Calculated properties

ZrVBr6 (space group P-31m), at 1.5 GPa / SevenNet-l3i5+D3(BJ) (machine-learned potential) / mean atomic volume 27.3 Å³/atom